Compound & Symmetry & Case & Method & Result \\
\hline
orthorhombic Nb2TaGe6 & No. 21 & - & GGA-PBEsol & DOS near E_F (about ±0.4 eV) 0.342 states/eV per atom; shear modulus (VRH average) 117.8 GPa; isotropic Young's modulus in the Voigt–Reuss–Hill (VRH) scheme 284.3 GPa; Poisson's ratio ν_H in the Hill approximation 0.207; polycrystalline longitudinal elastic wave velocity v_l 5.840 km s⁻¹; speed of sound (shear waves, polycrystal) 3.551 km s⁻¹ \\
tetragonal Ru2CaSrGe2 & No. 99 & - & HSE & DOS near E_F (about ±0.4 eV) 0.236 states/eV per atom \\
TaW3Mo4 & P2/m & - & r²SCAN & DOS near E_F (about ±0.4 eV) 0.457 states/eV per atom; shear modulus (VRH average) 133.3 GPa; isotropic Young's modulus in the Voigt–Reuss–Hill (VRH) scheme 345.3 GPa; Poisson's ratio ν_H in the Hill approximation 0.295; polycrystalline longitudinal elastic wave velocity v_l 5.629 km s⁻¹; speed of sound (shear waves, polycrystal) 3.033 km s⁻¹ \\
monoclinic Al3Ru6Nb2Ti & No. 12 & Cd_Al center (site 2 of 2), 1 in 6 & GGA-PBEsol & DOS near E_F (about ±0.4 eV) 0.587 states/eV per atom \\
cubic scandium nitride & - & Hf_Sc center, 3.7% Hf & r²SCAN & DOS near E_F (about ±0.4 eV) 0.061 states/eV per atom \\
tetragonal Ir2LaGe2 & No. 129 & neutral v_Ge center (5-fold site), 30-atom cell & EV93 & DOS near E_F (about ±0.4 eV) 0.540 states/eV per atom \\
AgSn2TeSe3 & R-3m & neutral N interstitial, 28-atom cell & LDA & DOS near E_F (about ±0.4 eV) 0.296 states/eV per atom \\
Hf4NbC4 & I4/m & V substituting for Nb, 1 in 4 & optPBE-vdW & DOS near E_F (about ±0.4 eV) 0.406 states/eV per atom; degree of spin polarisation around E_F 6.40 %; net spin magnetic moment per cell 1.448 μB; largest local magnetic moment (spin contribution) 1.098 μB \\
cubic Ir7Ta & No. 225 & neutral C_i center, 32-atom cell & HSE & DOS near E_F (about ±0.4 eV) 0.525 states/eV per atom \\
hexagonal W2NbZrN4 & No. 187 & - & HISS & DOS near E_F (about ±0.4 eV) 0.182 states/eV per atom \\
Ni2B & Fm-3m & neutral Ni vacancy, 24-atom cell & GGA-PBEsol & DOS near E_F (about ±0.4 eV) 0.354 states/eV per atom \\
tetragonal Ga2Ir4Ca4SiGe & No. 107 & - & HSE & DOS near E_F (about ±0.4 eV) 0.344 states/eV per atom; mixing enthalpy with respect to P4mm Ca2Ir2GaSi and P4mm Ca2Ir2GaGe -0.634 meV per atom \\
orthorhombic Sn4ZnPd3La2 & No. 21 & - & LDA & DOS near E_F (about ±0.4 eV) 0.447 states/eV per atom \\
tetragonal PdPt2Ti2 & No. 127 & Ir_Pt center, 1 in 12 & SCAN+rVV10 & DOS near E_F (about ±0.4 eV) 0.549 states/eV per atom \\
WMo2CrN4 & P-6m2 & neutral W vacancy, 32-atom cell & GGA-PBEsol & DOS near E_F (about ±0.4 eV) 0.498 states/eV per atom \\
MAX-phase niobium gallium carbide & - & As_Ga center, 1 in 8 & rMS-RPBEl & DOS near E_F (about ±0.4 eV) 0.424 states/eV per atom \\
orthorhombic AlZrMg14 & No. 38 & Pb_Mg center (site 5 of 7), 1 in 28 & AM05 & DOS near E_F (about ±0.4 eV) 0.476 states/eV per atom \\
orthorhombic MoSr2O4 & No. 69 & - & MS2 & DOS near E_F (about ±0.4 eV) 0.361 states/eV per atom \\
Ti4O5 & I4/m & C substituting for O (5-fold site), 20% C & r²SCAN & DOS near E_F (about ±0.4 eV) 0.324 states/eV per atom \\
Hf7TiC8 & P4/mmm & neutral C vacancy (site 2 of 4), 32-atom cell & HSE & DOS near E_F (about ±0.4 eV) 0.139 states/eV per atom \\
orthorhombic Al4CuPdSc2 & No. 38 & Nb_Sc center (next to 10 Al and 3 Cu), 1 in 8 & HSE & DOS near E_F (about ±0.4 eV) 0.284 states/eV per atom \\
tetragonal Ga3ZnAu4La2 & No. 115 & In_Ga center (5-fold site), 1 in 12 & r²SCAN & DOS near E_F (about ±0.4 eV) 0.531 states/eV per atom \\
monoclinic Al3PtRu4Ti2 & No. 8 & - & HISS & DOS near E_F (about ±0.4 eV) 0.253 states/eV per atom \\
triclinic Pd7Pt3 & No. 2 & Ag_Pd center (site 1 of 4), 1 in 21 & rMS-RPBEl & DOS near E_F (about ±0.4 eV) 1.539 states/eV per atom \\